Simulation summary

At the DFT (r2SCAN) level, the (100) surface of NiFe [P4/nmm] (4.9 Å film) shows an electronic density of states near the Fermi level (within about 0.2 eV) of 0.952 states/eV per atom, a spin polarisation in the vicinity of the Fermi level of -67.87 % and a largest atomic spin magnetic moment of 3.057 μB.
According to DFT (r2SCAN), the (001) surface of CaCO3 [P-1] (6.2 Å film) has an ionization potential of 6.20 eV.
At the DFT (r2SCAN) level, a neutral C-site vacancy in TaNbC [P3m1] (supercell size: 27 atoms) shows an electronic density of states near the Fermi level (within about 0.4 eV) of 0.426 states/eV per atom.
At the DFT (PBEsol) level, a S dopant on a Br site (2-fold site) in Ag₂PbBr₄ [C2/m] (1 out of 16) shows a substitutional energy of 1.43 eV.
According to hybrid DFT (HSE06), the (110) surface plane of Z phase (NbCrN) (6.4 Å thick) (remark: doubtful: it includes the strain energy of another functional's geometry) has a surface energy per unit area of 2.40 J/m².
According to DFT (r2SCAN), the (100) surface of Ag2CuInS4 [I-4] (11.2 Å film) has a work function of 5.52 eV.
According to DFT (PBEsol), a neutral P-on-Si antisite in Y4SiPTe2 [P2/m] (32-atom cell, from the pure elements) has a formation enthalpy of -1.85 eV.
At the hybrid DFT (HSE06) level, GaAl₂P₂Sb [Cm] shows a theoretical max. energy gap near EF of 1.592 eV and a theoretical energy separation between the highest filled and lowest empty states of 1.592 eV.
According to DFT (r2SCAN), CoCu2 [P2/m] has a lattice constant a of 4.458 Å, a unit-cell parameter b of 2.446 Å, a c-axis length of 6.218 Å, a density of 9.120 g/cm^3, an average nearest-neighbor distance of 2.416 Å and a cell angle beta (conventional cell) of 92.50 degrees.
At the DFT (PBEsol) level, Nb₃SnC [Cmcm] shows an electronic density of states near the Fermi level (within about 0.4 eV) of 0.588 states/eV per atom.
At the PBEsol+D3(BJ) level, Pb substituting for Sb in CsCaSbCl6 [P312] (25% Pb) shows a total spin moment per cell of 0.999 μB and a largest atomic spin magnetic moment of 0.192 μB.
According to LAK, a two-dimensional (2D) nanosheet of SnSSe [P6₃mc] (1L) (remark: doubtful) has a CBM depth below vacuum of 5.20 eV.
At the hybrid DFT (HSE06) level, a Cd dopant on a W site in SrWO₄ [C2/c] (1 out of 4) shows a theoretical energy separation between the highest filled and lowest empty states of 2.826 eV, a total spin moment per cell of 4 μB and a largest atomic spin magnetic moment of 0.874 μB.
At the DFT-LDA level, the (010) surface plane of Sn₆SSe₅ [C2/m] (12.6 Å thick) shows an ionization potential of 4.70 eV.
At the HSE06+D3(BJ) level, a neutral In vacancy (next to 1 Ga and 3 Te) in InGaSeTe [R3m] (32-atom cell) (remark: doubtful) shows a total spin moment per cell of 0.000 μB and a largest atomic spin magnetic moment of 0.000 μB.
According to HISS, the (100) surface plane of Na₂PdH₄ [I4/mmm] (13.1 Å thick) has a theoretical lowest direct band-gap energy E_dir of 3.956 eV.